Calculated properties

ωB97X-D3(BJ) predicts that the saddle point for the gas-phase Ta(CH<sub>3</sub>O)<sub>4</sub>(OH) + H<sub>2</sub>O → Ta(CH<sub>3</sub>O)<sub>3</sub>(OH)<sub>2</sub> + CH<sub>3</sub>OH protonolysis reaction (singlet reaction channel) has a Ta-O distance (breaking bond) of 2.17 Å, a Ta-O Mayer bond order (breaking bond) of 0.54, a H-O distance (breaking bond) of 1.21 Å, a H-O Mayer bond order (breaking bond) of 0.50, a Ta-O distance (forming bond) of 2.21 Å and a Ta-O Mayer bond order (forming bond) of 0.57. r2SCAN meta-GGA predicts that an O atom (bonded to 2 In and 1 Ga; 2.71 Å from the defect) at an O vacancy (charge +2; the missing O was bonded to 4 In; nearest metals In at 2.4 Å, In at 2.4 Å, In at 2.6 Å, In at 2.7 Å and Ga at 3.3 Å) in a-In–Ga–Zn–O with cation ratio In:Ga:Zn = 3:2:1 (remark: not checked against measurements; a learned potential made the glass; includes a lasting rearrangement of the glass; without the cell's charged background, about 0.2 eV higher per unit of positive charge; with the core hole its sign may differ) has an initial-state O 1s binding-energy shift (relative to its element's mean in the defect-free film) of 0.53 eV and an initial-state O 1s binding-energy shift (relative to the same atom without the defect) of 0.17 eV.